Calculated properties

polar orthorhombic HfO2 whose cation sites are 3.12% Gd and 3.12% Sc, with 1.56% of the O sites vacant to compensate, σ = 0, Hf30GdScO63 SQS (one configuration), monodomain, direction 1 = longest axis, direction 3 = +P defined from the fluorite structure | hybrid DFT (HSE06) (remark: not checked against measurements) | piezoelectric tensor component e33: -1.18 C m⁻² | piezoelectric tensor component e31: -1.66 C m⁻² | piezoelectric tensor component e32: -1.26 C m⁻² | piezoelectric tensor component e15: -0.27 C m⁻² | piezoelectric tensor component e24: 0.54 C m⁻²
quartz (SiO2) (P3_221, no. 154), Mg_i, in the lowest-energy configuration along its migration path | DFT (PBEsol) (remark: not checked against measurements) | relaxation volume at charge +2, Fermi level at the top of the valence band: 1.4 Å³ | trace of the relaxation volume tensor for q = +2, EF at the CBM: 26.4 Å³
hydroxyl-covered (0001) face of alpha-Al2O3 bearing 15.3 bridged OH groups per square nanometre, C atom (in C7H9Ru; bonded to H, 2 C and Ru; one of 4 alike) of the adsorbed product of the step O-H* + Ru(EtCp)2 → O-Ru(EtCp)* + EtCpH, θ = 0.73 nm⁻² | r²SCAN ΔSCF on r²SCAN+rVV10 geometries (remark: not checked against measurements; the product may have lower forms) | core-level C 1s binding-energy shift (relative to C bonded to H, 2 C and Ru in gaseous Ru(EtCp)2, 1.43, 1.43 and 2.18 Å from its heavy neighbours): -1.32 eV | initial-state part of the C 1s shift (relative to C bonded to H, 2 C and Ru in gaseous Ru(EtCp)2, 1.43, 1.43 and 2.18 Å from its heavy neighbours): -0.69 eV | final-state (screening) part of the C 1s shift (relative to C bonded to H, 2 C and Ru in gaseous Ru(EtCp)2, 1.43, 1.43 and 2.18 Å from its heavy neighbours): -0.63 eV
hydroxylated anatase-phase TiO2 (001), terminal OH site density 4.7 per nm², reaction O-H* + Ti(OiPr)4 → O-Ti(OiPr)3* + iPrOH (first ligand exchange), in-plane supercell area 1.28 nm² | r²SCAN+rVV10 | Bader charge on the reacting H atom in the transition state: 0.65 e | Bader charge on the reacting Ti atom in the transition state: 2.29 e
amorphous In-Ga-Zn-O (In:Ga:Zn = 1:3:2), In atom (bonded to 5 O; 3.40 Å from the defect) at an O vacancy holding two H (charge 0; as two H on metals; the missing O was bonded to 2 In, 1 Ga and 1 Zn; nearest metals In at 1.6 Å, Ga at 1.8 Å, Zn at 2.7 Å, In at 3.3 Å and Ga at 3.8 Å) | DFT (r2SCAN) (remark: not checked against measurements; a learned potential made the glass; the structure isn't a minimum in HSE06; includes a lasting rearrangement of the glass; with the core hole its sign may differ) | initial-state chemical shift of the In 1s binding energy from its mean in the defect-free film: 0.02 eV | initial-state indium 1s core-electron binding energy minus that of the same atom without the defect: 0.07 eV
ZnInGaO4 (R3m), La on Ga's site, ordered model, neutral, 1e20 defects/cm³, 300 K, relaxation-time approximation | HSE06 (partly with r²SCAN force constants) + T-matrix and Boltzmann transport (remark: the same calculation in r2SCAN missed its lab check; the real, disordered material conducts heat much less well) | phonon frequency at 50% cumulative lattice thermal conductivity: 1.3 THz | cutoff phonon mean free path for 50% accumulation of κ_lat: 230 nm
gas-phase dissociative ionization e⁻ + BMe2(NSi2H6) → BMe(NSi2H6)⁺ + CH3 + 2 e⁻ | PBE0-D3(BJ)//ωB97X-D3(BJ) (remark: not checked against measurements) | thermochemical threshold Eth(0 K): 9.74 eV
gas-phase reaction YCl3(NCMe) → YCl3 + MeCN, NCMe: acetonitrile | a collision-limit estimate on PBE0-D3(BJ) (remark: not checked against measurements) | log10(k∞,max/s⁻¹) at 200 °C: 2.5 | log10(k∞,max/s⁻¹) at 300 °C: 5.0 | log10(k∞,max/s⁻¹) at 400 °C: 6.7